Computed values

Formula	Symmetry	System	Theory	E_CBM − E_peak for the first O K-edge XANES peak (BSE) [eV]	Oxygen K-edge XANES linear dichroic signal [Mb]
orthorhombic HBrO	P2₁2₁2₁	element: O	BSE on r2SCAN	1.7	8.661